Simulation summary

Crystal	Symmetry	Case	lab value	Functional	Calculated band gap [eV]
Na2Pt3Se4	Fmmm	-	-	vdW-DF-cx	0.00
NbRu5Al4	P4/mmm	-	-	TPSS	0.00
B3 ZnO	-	-	band gap = 3.27 eV (zinc blende)	r2SCAN0	3.38
SnGe₇Si₄	No. 1	-	-	HISS+SOC	1.04
ordered In₀.₂₅Al₀.₇₅P₀.₇₅As₀.₂₅	No. 25	-	-	WC+SOC	1.24
ordered Ba₀.₅Sr₀.₂₅Ca₀.₂₅S	No. 65	-	-	mTASK	4.20
Al6PAs5	P-4m2	at 1 GPa	-	HSE06 hybrid DFT	2.02
Sn₂PtSe₆	No. 162	+1.5% (0001) biaxial strain, out-of-plane dimension fixed	-	HSE06 hybrid DFT	1.46
tetragonal HfO₂	-	biaxially strained by -3% in the (110) plane	unstrained HfO2 (amorphous): band gap = 5.7 eV (electron energy loss spectroscopy)	B1WC	5.89
Pb₂ZnSnTe₄	No. 160	-	-	vdW-DF-C09	0.00
MgC₂	No. 12	-	-	AK13	3.31
Mg₃STe₂	No. 44	-	-	GW (G0W0 from HSE06)	3.68